Simulation summary

* ZrI3 (space group P63/mcm): r2SCAN+rVV10 Zr 4d electron count per atom (filled states) 2.9, I 5p electron count per atom (filled states) 5.2, occupied I 5p band centre relative to EF -4.09 eV
* Hf7ZrO16 (space group P1, #1): DFT (r2SCAN) Hf 5d electron count per atom (filled states) 1.6, hafnium 5d band centre (filled states only, valence band top at zero) -3.43 eV, Zr 4d electron count per atom (filled states) 1.7, zirconium 4d band centre (filled states only, valence band top at zero) -3.39 eV, O 2p electron count per atom (filled states) 4.9, oxygen 2p band centre (filled states only, valence band top at zero) -2.39 eV
* Ni5Al2Ge (space group I4/mmm, #139): DFT (r2SCAN) Ge 4p electron count per atom (filled states) 3.1, occupied Ge 4p band centre relative to EF -4.82 eV
* Cu6AgGa6 (space group Immm, #71): DFT (r2SCAN) Ga 4p electron count per atom (filled states) 2.4, occupied Ga 4p band centre relative to EF -4.13 eV
* SrHfTeO6 (space group P-31c): DFT (r2SCAN) O 2p electron count per atom (filled states) 5.0, oxygen 2p band centre (filled states only, valence band top at zero) -1.82 eV
* TaRu2 (space group Pnma): DFT (r2SCAN) Ta 5d electron count per atom (filled states) 3.7, occupied Ta 5d band centre relative to EF -3.11 eV, Ru 4d electron count per atom (filled states) 7.3, occupied Ru 4d band centre relative to EF -2.70 eV
* Tl2In2SnCl6 (space group C2/m, #12): r2SCAN+rVV10 Sn 5s electron count per atom (filled states) 1.9, tin 5s band centre (filled states only, valence band top at zero) -4.96 eV, Sn 5p electron count per atom (filled states) 1.3, Cl 3p electron count per atom (filled states) 5.4, chlorine 3p band centre (filled states only, valence band top at zero) -3.04 eV
* Fr2AmF6 (space group P-3m1): DFT (r2SCAN) Am 6d electron count per atom (filled states) 1.2, americium 6d band centre (filled states only, valence band top at zero) -3.99 eV, Am 5f electron count per atom (filled states) 5.7, americium 5f band centre (filled states only, valence band top at zero) -1.18 eV, F 2p electron count per atom (filled states) 5.5, fluorine 2p band centre (filled states only, valence band top at zero) -3.07 eV